Crystal, Symmetry, System, Method, Remark, Result
SiI3 adsorbed on the Si-terminated (112) surface of tetragonal MoSi2 precovered with Si at 7.3 nm⁻², -, 1.24 nm² cell, rev-vdW-DF2, the surface itself rearranges; the layer rearranges into a lower form than its reference; the search may have missed a lower arrangement of the layer, Bader net charge Q_ads -0.27 e; change in work function due to adsorption 0.13 eV; highest harmonic vibrational frequency of the adsorbate 372 cm⁻¹
RuAl (ruthenium monoaluminide), "Pm-3m, cubic", "unsupported (111) film with a thickness of 1.81 nm, made, 21 atomic layers, both faces Al-terminated, 300 K, current along [1-21]", PBEsol + non-self-consistent spin-orbit coupling on rescaled r2SCAN geometries, not checked against measurements, ballistic Landauer conductance per unit width at μ − E_F = -0.2 eV 19.8 G₀/nm; ballistic Landauer conductance per unit width at μ − E_F = -0.1 eV 19.9 G₀/nm; ballistic Landauer conductance per unit width at μ − E_F = +0.1 eV 17.1 G₀/nm; ballistic Landauer conductance per unit width at μ − E_F = +0.2 eV 15.8 G₀/nm
an adlayer of atomic H on Co/Si-terminated CoSi2(110), -, 1.21 nm² cell, r2SCAN+rVV10//rev-vdW-DF2, not checked against measurements, "average formation energy per adsorbate at a coverage of 17.3 nm⁻², relative to gas-phase H2 -0.35 eV; average formation energy per adsorbate at a coverage of 19.8 nm⁻², relative to gas-phase H2 -0.26 eV"
Zn-Ta co-doped wurtzite GaN with 4.17% Zn and 2.08% Ta on the cation sites, -, "stress-free, one quasi-random Ga45Zn2TaN48 cell, single domain", DFT (LDA), the same calculation in r2SCAN+rVV10 missed its lab check, "piezoelectric charge constant d33 3.0 pm/V; piezoelectric charge constant d31 -1.6 pm/V; piezoelectric charge constant d15 -3.4 pm/V; d33,f with in-plane substrate clamping, along c 2.18 pm/V"
anatase TiO2(001) ALD starting surface with 4.7 terminal hydroxyls (OH) per nm², -, "reaction O-Ti(OiPr)3* + H2O → O-Ti(OH)(OiPr)2* + iPrOH (co-reactant's ligand exchange; following O-H* + Ti(OiPr)4 → O-Ti(OiPr)3* + iPrOH; the grafted Ti is bonded to one O and one OH of the surface), 1.28 nm² cell", HSE06-D3(BJ)//r2SCAN+rVV10, not checked against measurements, "adsorption energy prior to reaction, negative for binding -0.59 eV; overall reaction energy at the best site found, separated reactants to separated products 0.12 eV"
4H-SiC, P6_3mc, "Mn replacing C, site 2a, first shell 4 × Si at 1.89 Å on average, μ_i = μ_i(elemental)", rev-vdW-DF2 with HSE06 band edges, not checked against measurements, midgap formation energy 5.27 eV; favoured charge state with the Fermi energy at the middle of the band gap 1 e
Ni/Ti(0001) (single adatom), -, -, r2SCAN+rVV10, this method missed its lab check on barriers, hopping diffusion barrier E_hop along the lowest-barrier direction 0.118 eV
monoclinic HfO2, P21/c, "interstitial Hf, charge +3, spin 1/2, about C1 symmetry, nucleus: O with 4 Hf at 2.02 to 2.23 Å, 2.02 Å from the atom with the most spin", PBEsol on HSE06 geometries, -, isotropic part of the ¹⁷O hyperfine tensor -0.32 MHz; A_dip(¹⁷O) (A∥ = A_iso + 2A_dip) -4.02 MHz; e²qQ/h for ¹⁷O -2.08 MHz; N↑ − N↓ in the atom's Voronoi cell 0.034 electrons
wurtzite aluminium nitride, "P63mc, hexagonal", "Fe(Al) center, in its lowest form at each charge", DFT-r2SCAN, not checked against measurements, "trace of the relaxation volume tensor for q = +1, E_F at the VBM 1.2 Å^3; relaxation volume at charge +1, Fermi level at the bottom of the conduction band 8.0 Å^3; biaxial strain coefficient of the formation energy ((001) plane, tensile strain positive) in charge state +1, Fermi energy at the valence-band maximum 4 meV/%; strain derivative of the defect formation energy under uniaxial tension along [100], charge state +1, Fermi level at the VBM 1 meV/%"
an isolated pair of neutral He and Rb atoms, -, lowest electronic state found, scalar-relativistic r2SCAN, -, energy of the highest occupied orbital at an internuclear distance of 2.2 Å -2.31 eV; energy of the highest occupied orbital at an internuclear distance of 2.4 Å -2.32 eV; energy of the highest occupied orbital at an internuclear distance of 2.6 Å -2.34 eV; energy of the highest occupied orbital at an internuclear distance of 2.8 Å -2.36 eV; energy of the highest occupied orbital at an internuclear distance of 3 Å -2.38 eV; energy of the highest occupied orbital at an internuclear distance of 3.25 Å -2.40 eV
reaction NiCl* → Ni* + Cl* on Ni-terminated δ-Ni2Si(100) (axes b < a < c), -, -, rev-vdW-DF2, this method puts whole depositions too far uphill, ΔE of reaction with adsorbates at infinite separation 0.12 eV
zinc blende boron nitride, -, "H(i)–C(B) complex, charge +1, C3v symmetry, atom: the defect's C, with 1 H and 3 N as neighbours", DFT-r2SCAN, -, "on-site IFC along the stiffest principal axis (rest of the lattice fixed) 44.0 eV/Å²; on-site IFC (intermediate axis, other atoms fixed) 43.9 eV/Å²; on-site force constant along the softest direction (all other atoms fixed) 26.3 eV/Å²"
oxidation of the Si–H bond in the SiGe cluster model Si(GeH3)2(SiH3)–H by H2O2 in aqueous solution, -, "3 further explicit waters, etchant at 1 mol/L, an alternative to the lowest path found, one-step oxidation", ωB97M-V/C-PCM//B3LYP-D4, "this method missed its lab check; probably too high, as this functional overestimates saddles with a long O-O bond", Gibbs energy of activation at 25 °C taken as the largest increase from the reactants or any preceding minimum 186.7 kJ mol⁻¹
CH2OH on Cl/Rh(111) at an Cl precoverage of 7.0 atoms/nm², -, 1.01 nm² cell, rev-vdW-DF2, this method missed its lab check on clean surfaces, "reaction energy to form it from the gases CH4, H2O and H2 1.41 eV; change in E_ads with respect to the pristine surface (positive = less strongly bound) 0.51 eV"
SiClF3(a) → SiF3(a) + Cl(a) on the Si-terminated (10-12) face of NbSi2, -, -, rev-vdW-DF2, not checked against measurements, ΔE of reaction with adsorbates at infinite separation -0.95 eV
reaction AsCl2(NCO)⁺(g) → AsCl(NCO)(g) + Cl⁺(g), -, -, ωB97M-V//ωB97X-D3(BJ), not checked against measurements, energy change on dissociation at 0 K 5.93 eV
TiSi, Pnma, "free-standing 0.82 nm diameter [001] nanowire, 18 atoms per repeat, as Ti9Si9", RPBE on rescaled r2SCAN geometries, -, N(E_F) 0.653 states/(eV atom)
the gas-phase reaction W(OiPr)5 → WH(OiPr)4 + Me2CO, -, -, ωB97M-V//PBE0-D3(BJ), not checked against measurements; the saddle lies below the separated products, "one-step activation enthalpy at 298 K 150.5 kJ mol⁻¹; one-step free-energy barrier, ΔG‡, at T = 298 K and p = 1 bar 154 kJ mol⁻¹; one-step free-energy barrier, ΔG‡, at T = 500 K and p = 1 bar 154 kJ mol⁻¹; one-step free-energy barrier, ΔG‡, at T = 700 K and p = 1 bar 155 kJ mol⁻¹"
Ru(CH3C(O)CHC(CH2)O)(acac)(ads) → Ru(acac)(ads) + CH3C(O)CHC(CH2)O(ads) on Ru(10-15), -, acac: acetylacetonate, rev-vdW-DF2, -, length of the breaking Ru-O bond in the transition state 2.36 Å; modulus of the imaginary harmonic frequency of the transition structure on a rigid slab 104 cm⁻¹; net Bader charge of the adsorbate at the transition state -1.45 e; ZPE(TS) − ZPE(reactant state) -0.08 eV
"amorphous multicomponent oxide with In, Ga and Zn cations in a mole ratio of 1:1:4", -, "O atom (bonded to 1 In and 3 Zn at 1.91 to 2.17 Å), defect-free, quenched sample 2", LAK on r2SCAN geometries, such values missed their lab check; a learned potential made the glass, C_Q(¹⁷O) -1.28 MHz
4H-SiC (P63mc) with Sb on 1.56% of the Si sites (7.6×10²⁰ cm⁻³), -, "periodic array of neutral dopants, site beside 4 C (hexagonal), at the undoped r2SCAN lattice, site symmetry 3m, no spin-orbit coupling", DFT-r2SCAN, "not checked against measurements; another form is close in energy, and other methods may prefer it", "folding-corrected band slope dE/dk at the Fermi surface relative to the undoped band's 0.99; spectral weight of the unfolded band at the Fermi surface 99 %; contribution of antimony orbitals to the band on the Fermi surface (FS) 7.6 %; projected weight of the undoped band on the atom to be replaced, at the Fermi surface 1.2 %"
"HfBr3(ads) on HfSi(210) (Si-term., b < c < a)", -, -, detailed balance with unit sticking on optB88-vdW//rev-vdW-DF2, the same calculation in rev-vdW-DF2 missed its lab check on binding energies, common logarithm of the desorption rate coefficient k_des in s⁻¹ at 200 °C -23.6; common logarithm of the desorption rate coefficient k_des in s⁻¹ at 300 °C -16.4; common logarithm of the desorption rate coefficient k_des in s⁻¹ at 400 °C -11.4
β-Si3N4(0001) slab carrying 6.0 OH and 6.0 NH surface groups per nm², -, "reaction O-H* + MoCl5 → O-MoCl4* + HCl at a full inhibitor layer of (dimethylamino)trimethylsilane (bound by SiMe3(NMe2) + H* → SiC3H9* + C2H7N; 2.0 per nm²), 1.50 nm² cell", r2SCAN+rVV10, not checked against measurements; the slab has a lower form, reaction energy between isolated reactants and isolated products 0.69 eV
gaseous Li(OAc), -, name: (acetato)lithium, ωB97M-V//ωB97X-D3(BJ), -, O 2p character of the orbital vacated on vertical ionization 96 %; root-mean-square orbital radius r_rms of the electron removed by vertical ionization 1.4 Å
single Mo adatom on Cu(100) with Ge in a quarter of its top layer, -, -, transition-state theory on PBEsol with r2SCAN+rVV10's prefactor, "not checked against measurements; the adatom is metastable, as it's lower once it enters or rearranges the surface; the added element's arrangement is assumed", hop frequency per pathway in the easiest direction at 25 °C 72 s⁻¹; hop frequency per pathway in the easiest direction at 100 °C 9900 s⁻¹; hop frequency per pathway in the easiest direction at 250 °C 2.7e+06 s⁻¹; hop frequency per pathway in the easiest direction at 400 °C 6.1e+07 s⁻¹
Si–Si bond-breaking reaction in H2O solution between the OH⁻ anion and a corner SiF-Si unit of the H-saturated Si10 cage representing a silicon (111) facet, -, "3 further explicit waters, etchant at 1 mol/L, associative path", B3LYP-D4/C-PCM, this method missed its lab check, free energy difference at 25 °C between the two points that fix the ωB97M-V barrier (upper minus lower) 56.0 kJ mol⁻¹
a free-standing (011) film of 8 cation layers cut from polar orthorhombic (Pca21) ZrO2, -, "polar axis c, with 1 × (O replaced by N on the positive face and H⁺ added on the negative face) per 38 Å² cell", r2SCAN+rVV10, not checked against measurements, "surface formation energy (mean of both faces, relative to the crystal and free NH3 and H2O at 0 K) 2.03 J/m2; energy with respect to the bulk monoclinic (P21/c) phase and isolated NH3 and H2O molecules at 0 K 633.8 meV per cation; polymorph energy of the bulk from which the slab was cut, measured from the monoclinic (P21/c) bulk 34.8 meV per cation"
isolated system of one neutral rubidium atom and one neutral technetium atom, -, "lowest electronic state found, head-on collision, by centre-of-mass energy", scalar-relativistic LDA, not checked against measurements, minimum internuclear distance at a collision energy of 1 eV 1.980 Å; minimum internuclear distance at a collision energy of 3 eV 1.846 Å; minimum internuclear distance at a collision energy of 10 eV 1.643 Å; minimum internuclear distance at a collision energy of 30 eV 1.416 Å; minimum internuclear distance at a collision energy of 100 eV 1.142 Å; minimum internuclear distance at a collision energy of 300 eV 0.902 Å
Al vacancy on Al-terminated D513 Ni2Al3(10-10), -, "ideal cut, lowest-energy termination", DFT-r2SCAN, not checked against measurements, jump attempt frequency across [010] in Vineyard's harmonic transition state theory 230 THz; magnitude of the imaginary mode frequency at the saddle point for the hop across [010] 0.9 THz
"tetragonal (P42/nmc) ZrO2 with Ge on 12.5% of the cation sites, with the dopants filling adjacent cation planes in turn, normal to the polar phase's a axis", -, "stress-free, Zr28Ge4O64 cell", DFT-r2SCAN, not checked against measurements, shortest lattice parameter of the pseudocubic cell 5.085 Å; intermediate pseudocubic lattice constant 5.091 Å; longest edge of the pseudocubic cell 5.192 Å
"intermediate in the aqueous cleavage of the Zn-O bond of Zn(OH)(H2O)2-OZn(OH)(H2O)2 (a cluster model of an oxide of In, Ga, Zn or Sn, such as IGZO or ITO) by HO2⁻ (keeping its O-O bond)", -, "3 further explicit waters, etchant at 1 mol/L, a path on which the metal first binds the new group; at this point: with the bond whole and a new group other than water on the metal", ωB97M-V/SMD//B3LYP-D4, -, Zn–O(leaving group) Wiberg bond index 0.15; intrinsic atomic orbital (IAO) charge on the Zn center 1.54 e; intrinsic atomic orbital (IAO) charge of the departing oxygen -1.10 e
zircon-type hafnium orthosilicate, -, "Ge(Hf) center, charge -1, spin 1/2, about C2v symmetry, nucleus: O with 1 Si at 1.63 Å, 1 Ge at 2.07 Å and 1 Hf at 2.23 Å, 2.07 Å from the atom with the most spin, mean of 2 alike", r2SCAN on HSE06 geometries, this charge is never the stable one; in a test radical the isotropic part was over 25% off the all-electron value, isotropic part of the ¹⁷O hyperfine tensor -102 MHz; A_dip(¹⁷O) (A∥ = A_iso + 2A_dip) -12.7 MHz